1. HfZr2Se6 (space group P-31m): r2SCAN+D3(BJ) calculated band gap 0.7 eV